First-principles data

## monoclinic intermetallic Ag2Au6In in C2/m, no. 12
r²SCAN results
elastic stiffness constant C11: 165 GPa
elastic stiffness constant C12: 121 GPa
elastic stiffness constant C13: 107 GPa
elastic stiffness constant C22: 149 GPa
elastic stiffness constant C23: 115 GPa
elastic stiffness constant C33: 167 GPa